BEEF-vdW on rescaled rev-vdW-DF2 geometries run on adsorbed atomic H layer on the Ru(10-10) face, H coverage of 14.4 atoms/nm² (remark: the same calculation in rev-vdW-DF2 missed its lab check on pure metals) finished: mean adsorption energy per H atom (H taken from gaseous ½ H2, negative if exothermic) = -0.34 eV
DD-PBE0 on HSE06 geometries run on HZO (Pc), Cr_{Hf}, polar orthorhombic phase, Hf and Zr in alternate (001) planes, charge +1, spin 1/2, about C1 symmetry, nucleus: Hf with 7 O at 2.09 to 2.26 Å, 3.55 Å from the atom with the most spin (remark: hardly checked against measurements for such a metal; may be spin-contaminated; the isotropic part lacks core polarization) finished: isotropic ¹⁷⁷Hf hyperfine coupling a = 3.63 MHz, axial ¹⁷⁷Hf hyperfine coupling b (A∥ = a + 2b) = 0.52 MHz
HSE06-D3//r²SCAN+rVV10 run on NF3/In0.5Ga0.5As(110), clean surface, coverage 0.69 per nm², reacted: split into NF2 (on As) and F (on Ga and In), 1 F-N bond opened (remark: the same calculation in r2SCAN+rVV10 missed its lab check; the alloy is an ordered stand-in; other products may be lower) finished: reactive adsorption energy from the gas (negative if exothermic) = -2.06 eV
r2SCAN run on antipolar orthorhombic (Pbca) Hf0.5Zr0.5O2 with Al on 3.12% of the cation sites and H on 1.56% of the anion sites, stress-free, one quasi-random Zr16Hf15AlO63H cell (remark: not checked against measurements) finished: shortest edge of the pseudocubic cell = 5.017 Å, middle edge of the pseudocubic cell = 5.064 Å, longest edge of the pseudocubic cell = 5.234 Å
HSE06 ΔSCF on r²SCAN+rVV10 geometries run on fluorinated monoclinic HfO2(-111) surface (18.3 F/nm²), surface F atom (bonded to Hf; 0.5 Å below the adsorbate-free surface's top heavy atom) beside intact adsorbed SiHMe3, coverage = 0.76/nm2 (remark: its lab check passed, but had no case like this; the surface is metastable, as it has a lower form; a bond of the surface opens) finished: core-level F 1s binding energy (from the vacuum level of the adsorbate-free surface, calibrated to one measured line) = 691.19 eV
r²SCAN + one-dimensional multiphonon theory with HSE06 coupling run on monoclinic IGZO (P2/m), Ga_{Zn}–V_{In}, ordered cation arrangement, at the In site with 6 O nearest neighbours, mean distance 2.19 Å, net magnetization 2 μB in charge state +2 and 1 μB in charge state +1 (remark: the same atoms are lower as another defect; one charge would lose its carrier to a band; from an extrapolated curve; other routes probably dominate; such values missed their lab check badly, and real capture can be far faster) finished: direct multiphonon capture cross-section at 300 K (electron capture at charge +2) = 6.6e-20 cm²
rev-vdW-DF2 run on bare wurtzite ZnO(10-10), ordered monolayer of the thiol C12H10S (R-SH → RS* + H*, R = biphenyl-4-yl, H* on a surface anion), 2.39 molecules per nm², 2 per cell (remark: this kind of calculation missed its lab check) finished: monolayer thickness (from the uncoated surface's top atom to the molecules', not counting H) = 6.1 Å
r2SCAN run on θ-Al2O3 (C2/m), Hf on Al's site next to interstitial H, charge -2, Cs symmetry, local vibrational mode: the 2nd highest of 3 finished: isotope shift of the harmonic wavenumber (D in place of the defect's H) = -415.3 cm-1, harmonic H/D wavenumber ratio (D in place of the defect's H) = 1.384